DFT results

TiMn2Ga5(100) surface (space group I4/mmm), 7.6 Å thick film by DFT (r2SCAN) (remark: doubtful) => surface formation energy 1.3 J/m2
Ca5Au4Ge (space group P4/mmm), (110) surface, 7.5 Å film by DFT (r2SCAN) => surface formation energy 0.7 J/m2
V4Cr(10-11) surface (space group R-3m), 10.3 Å thick film by hybrid DFT (HSE06) (remark: doubtful: it includes the strain energy of another functional's geometry) => surface formation energy 3.0 J/m2
Zr6Al2P (space group P-62m), (10-10) surface, 6.5 Å film by hybrid DFT (HSE06) (remark: doubtful: it includes the strain energy of another functional's geometry) => surface formation energy 2.1 J/m2
CuInS2 (copper indium disulfide) (space group Pnma), (010) slab, 9.5 Å thick film by DFT (r2SCAN) => surface formation energy 0.5 J/m2
Ba3In2O4S2(101) surface (space group I4/mmm), 8.4 Å thick film by SevenNet-0 (machine-learned potential) => surface formation energy 0.6 J/m2
HfNbWC3(11-20) surface (space group P3m1), 4.7 Å thick film by vdW-DF2 (remark: doubtful: it includes the strain energy of another functional's geometry) => surface formation energy 2.7 J/m2
Rb2PdSSe(100) surface (space group Cmc21), 7.4 Å thick film by HISS (remark: doubtful: it includes the strain energy of another functional's geometry) => surface formation energy 0.6 J/m2
Pb2FeTaO6 (lead ferrotantalate) (space group I4/m), (100) slab, 11.2 Å thick film by rMS-RPBEl (remark: not the ground state; doubtful: it includes the strain energy of another functional's geometry) => surface formation energy 0.7 J/m2
NiCu5Al4(010) surface (space group Cm), 8.1 Å thick film by WC (remark: doubtful: it includes the strain energy of another functional's geometry) => surface formation energy 1.8 J/m2
NaRhS2 (space group P-3m1), (11-20) surface, 10.8 Å film by WC (remark: doubtful: it includes the strain energy of another functional's geometry) => surface formation energy 1.1 J/m2
ZnAlNO(100) surface (space group Pca21), 5.5 Å thick film by MACE-MPA-0 (machine-learned potential) => surface formation energy 1.3 J/m2
Rh3PtAl4 (space group P4/mmm), (110) surface, 4.1 Å film by DFT (PBEsol) => surface formation energy 2.1 J/m2
Y3AuAl3Ge2(10-10) surface (space group P-62m), 6.0 Å thick film by r2SCAN+SOC (remark: doubtful: it includes the strain energy of another functional's geometry) => surface formation energy 1.1 J/m2
CsAu2F7 (space group C2/c), (001) surface, 12.6 Å film by vdW-DF3-opt1 (remark: doubtful: it includes the strain energy of another functional's geometry) => surface formation energy 0.2 J/m2
Fe2Zr3Si4(010) surface (space group C2/m), 7.8 Å thick film by HISS (remark: doubtful: it includes the strain energy of another functional's geometry) => surface formation energy 1.0 J/m2
LaRuGe3(100) surface (space group I4mm), 8.8 Å thick film by SG4 (remark: doubtful: it includes the strain energy of another functional's geometry) => surface formation energy 1.3 J/m2
In2GaTe3(100) surface (space group C2/m), 12.8 Å thick film by DFT-LDA (remark: doubtful: it includes the strain energy of another functional's geometry) => surface formation energy 0.5 J/m2
Fe3B4(010) surface (space group Immm), 5.9 Å thick film by DFT (r2SCAN) (remark: doubtful: it includes the strain energy of another functional's geometry) => surface formation energy 2.6 J/m2
Cd3O2S(010) surface (space group Cc), 5.7 Å thick film by DFT (PBEsol) => surface formation energy 0.5 J/m2
CaSbO4(110) surface (space group P-1), 11.4 Å thick film by DFT-LDA (remark: doubtful: it includes the strain energy of another functional's geometry) => surface formation energy 0.9 J/m2
Pd2Ni2Zn3(10-11) surface (space group R-3m), 7.0 Å thick film by DFT (PBEsol) => surface formation energy 1.8 J/m2
AuCu (space group R-3m), (11-20) surface, 12.7 Å film by DFT (PBEsol) => surface formation energy 1.4 J/m2
Ti3GaC (space group P4/mbm), (100) surface, 11.6 Å film by mBEEF (remark: doubtful: it includes the strain energy of another functional's geometry) => surface formation energy 2.3 J/m2